DFT results

tetragonal Sc9YZr2 [P4/mmm] was studied in DFT (r2SCAN), where its modulus of rigidity (G) equals 31.7 GPa, its Young's modulus E equals 80.2 GPa, its ν equals 0.26, its ρ_calc equals 3.68 g/cm^3, its K equals 56.5 GPa and its universal elastic anisotropy (AU) equals 0.80. monoclinic F5LuPb [C2/c] was studied in DFT (r2SCAN), where its per-atom electron population of the occupied Pb(6s) states equals 1.9, its Pb 6s-band center vs. VBM (occupied states) equals -4.02 eV, its per-atom electron population of the occupied Pb(6p) states equals 0.6, its Pb 6p-band center vs. VBM (occupied states) equals -3.27 eV, its per-atom electron population of the occupied Lu(5d) states equals 1.0 and its Lu 5d-band center vs. VBM (occupied states) equals -3.30 eV. Within r²SCAN+rVV10, FrTl4Br5 [Immm] is found to have a calculated band gap Eg of 2.82 eV. Within DFT (r2SCAN), tetragonal CuRuSn4 [I4/mcm] is found to have a density of states at the Fermi level of 0.44 per eV per atom.